Simulation summary

SrCa2Zn3 (No. 123) by PET-OMAD-S (machine-learned potential) -> E_form -0.21 eV atom⁻¹
LaAuSbH (No. 156) by DFT-PBEsol -> V/N 20.1 Å3/atom